DFT results

| formula | symmetry | system | method | result | lab value |
|---|---|---|---|---|---|
| SrIrZnSn | R3m | (11-20) surface, 4.4 Å film | MACE-MPA-0 (machine-learned potential) | γ_surf 0.70 J m⁻² | - |
| monoclinic Y2Rh2Zn | No. 15 | (100) surface plane, 14.3 Å slab | DFT-r2SCAN | γ_surf 1.39 J m⁻² | - |
| Pt | - | slab model of the (111) surface, ca. 9 Å thick, outermost platinum exchanged for nickel | DFT-PBEsol | net magnetic moment μ 0.59 μB per atom | - |
| monoclinic ordered Ga2Se1.5Te1.5 | No. 8 | - | rMS-RPBEl | calculated E_gap 1.04 eV | - |
| hexagonal TaSnSe2 | No. 187 | - | DFT-r2SCAN | a-axis length 3.437 Å; cell parameter along the c axis 9.239 Å | - |
| rhombohedral Bi2Se3 | No. 167 | - | DFT-r2SCAN | calculated lowest direct bandgap 1.240 eV | Bi2Se3 (R-3m): band gap 0.29 eV |
| monoclinic Co2Pt3Ni4 | No. 12 | - | DFT-r2SCAN | average distance from Co to its 12 nearest neighbors 2.582 Å | - |
| rhombohedral ScIn2AlO6 | No. 146 | substitutional Ge on the Al site, on 1 of 4 sublattice sites | DFT-r2SCAN | a-axis length 5.309 Å; cell parameter along the c axis 14.16 Å; average nearest-neighbor distance at the 6-coordinate dopant site 1.945 Å; change in average atomic volume 1.556 % | - |